DFT results

At the HISS level, a V_O–H pair near the monoclinic HfO2(001)/amorphous SiO2 heterointerface (distance from interface 1 into the amorphous SiO2: 2.0 Å) (remark: one site in one model; shallow levels aren't counted; the passivant doesn't stay bonded at the defect; includes a wider rearrangement of the stack) shows a lowest-formation-energy charge state at the VBM of monoclinic HfO2 of 3 e and a stable charge state for a Fermi level at the conduction band bottom of monoclinic HfO2 of -1 e.